Simulation summary

Compound	System	Theory	Remark	Initial-state chemical shift of the Zn 1s binding energy from its mean in the defect-free film [eV]	Initial-state ΔBE(Zn 1s) vs. the same atom without the defect [eV]
InGaZnO₄ (amorphous)	Zn atom (bonded to 4 O; 3.13 Å from the defect) at an O vacancy (charge 0; the missing O was bonded to 3 In and 1 Zn; nearest metals In at 1.5 Å, In at 2.0 Å, In at 2.4 Å, Zn at 2.5 Å and Zn at 3.1 Å)	r2SCAN	not checked against measurements; a learned potential made the glass; with the core hole its sign may differ	0.27	0.12